a single Rh adatom at a B-type step on Rh(111) with Mn in every other edge site was studied in transition-state theory on PBEsol (remark: the same calculation in r2SCAN+rVV10 missed its lab check on barriers; the adatom is metastable, as it's lower once it enters or rearranges the surface; the added element's arrangement is assumed), where its single-path hop rate of a step-attached adatom along the step foot at 25 °C equals 2500 s⁻¹, its single-path hop rate of a step-attached adatom along the step foot at 100 °C equals 140000 s⁻¹, its single-path hop rate of a step-attached adatom along the step foot at 250 °C equals 1.4e+07 s⁻¹ and its single-path hop rate of a step-attached adatom along the step foot at 400 °C equals 1.9e+08 s⁻¹.

Within transition-state theory on PBEsol with r2SCAN+rVV10's prefactor, one Al adatom at the triangular-microfaceted B step of the Cu(111) surface (remark: the same calculation in r2SCAN+rVV10 missed its lab check on barriers; the adatom is metastable, as it's lower once it enters or rearranges the surface) is found to have a single-path hop rate of a step-attached adatom along the step foot at 25 °C of 3.2e+07 s⁻¹, a single-path hop rate of a step-attached adatom along the step foot at 100 °C of 3.3e+08 s⁻¹, a single-path hop rate of a step-attached adatom along the step foot at 250 °C of 4.9e+09 s⁻¹ and a single-path hop rate of a step-attached adatom along the step foot at 400 °C of 2.1e+10 s⁻¹.

Within transition-state theory on RPBE, a single silver adatom at an A-type step, with its square microfacet, on Co(0001) (remark: the same calculation in r2SCAN+rVV10 missed its lab check on barriers; only a scale, as the barrier is under 3 kT) is found to have a single-path hop rate of a step-attached adatom along the step foot at 250 °C of 9.7e+10 s⁻¹ and a single-path hop rate of a step-attached adatom along the step foot at 400 °C of 1.9e+11 s⁻¹.

a single Ru adatom at a square-microfaceted A step of Ru(0001) whose edge has Bi in every third site was studied in transition-state theory on RPBE with PBEsol's prefactor (remark: the same calculation in r2SCAN+rVV10 missed its lab check on barriers; the adatom is metastable, as it's lower once it enters or rearranges the surface; functionals disagree on its spin; the added element's arrangement is assumed), where its single-path hop rate of a step-attached adatom along the step foot at 25 °C equals 3.2e-13 s⁻¹, its single-path hop rate of a step-attached adatom along the step foot at 100 °C equals 3.8e-08 s⁻¹, its single-path hop rate of a step-attached adatom along the step foot at 250 °C equals 0.024 s⁻¹ and its single-path hop rate of a step-attached adatom along the step foot at 400 °C equals 39 s⁻¹.

Within transition-state theory on r2SCAN+rVV10, a single Ir adatom at a B step (with a triangular microfacet), with Sn in every second site of its edge, of Ir(111) (remark: this method missed its lab check on barriers; the search for paths was incomplete; the adatom is metastable, as it's lower once it enters or rearranges the surface; a saddle lies slightly off the traced path; the added element's arrangement is assumed) is found to have a single-path hop rate of a step-attached adatom along the step foot at 25 °C of 0.00039 s⁻¹, a single-path hop rate of a step-attached adatom along the step foot at 100 °C of 0.57 s⁻¹, a single-path hop rate of a step-attached adatom along the step foot at 250 °C of 2300 s⁻¹ and a single-path hop rate of a step-attached adatom along the step foot at 400 °C of 230000 s⁻¹.

Within transition-state theory on PBEsol with r2SCAN+rVV10's prefactor, a stepped Mo(110) surface with a single W adatom at a close-packed step (remark: the same calculation in r2SCAN+rVV10 missed its lab check on barriers) is found to have a single-path hop rate of a step-attached adatom along the step foot at 25 °C of 0.92 s⁻¹, a single-path hop rate of a step-attached adatom along the step foot at 100 °C of 290 s⁻¹, a single-path hop rate of a step-attached adatom along the step foot at 250 °C of 200000 s⁻¹ and a single-path hop rate of a step-attached adatom along the step foot at 400 °C of 7.4e+06 s⁻¹.